DFT results

DFT-PBEsol predicts that an Au atom occupying a Fe lattice site in PdPtFe$_4$ in No. 216 (1 in 16) has a ΔE$_{sub}$ of 1.26 eV. r2SCAN+D3(BJ)-ATM gives a Ti atom occupying a La lattice site in orthorhombic GaLaO$_3$ (1 in 8) a total magnetic moment per cell of 1 μ_B and a maximum local spin moment of 0.768 μ_B. DFT-r2SCAN gives a (110)-oriented surface of NiNb$_8$ in No. 139 (6.8 Å film) a γ$_{surf}$ of 2.48 J/m2. DFT-HSE06 gives a Cd atom occupying a Ge lattice site in Ge$_2$As$_2$Te$_5$ in No. 164 (1 in 8) a calculated largest gap near E$_F$ of 0.693 eV and a calculated E$_{LUMO}$ − E$_{HOMO}$ of 0.693 eV.